Computed values

| formula | theory | remark | binding energy of the free neutral atom to the sheet (positive if bound) [eV] |
|---|---|---|---|
| Cu adsorbed on free-standing monolayer 1T-SnS2 | DFT-HSE06 | not checked against measurements | 2.29 |
| Y adatom on a freestanding 2H-MoS2 monolayer | DFT-HSE06 | the same atoms are lower as another defect; not checked against measurements | 2.04 |
| interstitial nickel within the layer of free-standing single-layer 2H-WSe2 | r2SCAN+rVV10 | the same atoms are lower as another defect; not checked against measurements | 2.47 |
| O adatom on a freestanding 2H-WS2 monolayer | rev-vdW-DF2 | not checked against measurements | 3.51 |
| extra O atom on the surface of free-standing pentagonal monolayer PdSe2 | r2SCAN+rVV10 | not checked against measurements | 3.19 |
| extra Au atom on the surface of free-standing pentagonal monolayer PdS2 | rev-vdW-DF2 | not checked against measurements | 1.24 |
| interstitial silicon within the layer of free-standing single-layer 2H-MoSe2 | DFT-HSE06 | the same atoms are lower as another defect; not checked against measurements | 1.56 |
| an adatom of Br on free-standing monolayer h-BN | DFT-HSE06 | not checked against measurements | 0.21 |
| an adatom of Al on free-standing monolayer phosphorene | r2SCAN+rVV10 | not checked against measurements | 2.12 |
| Li adatom on a freestanding 2H-MoTe2 monolayer | rev-vdW-DF2 | a carrier spreads over the cell; not checked against measurements | 1.41 |
| intralayer Ga interstitial in free-standing monolayer GaSe | rev-vdW-DF2 | the same atoms are lower as another defect; not checked against measurements | 0.25 |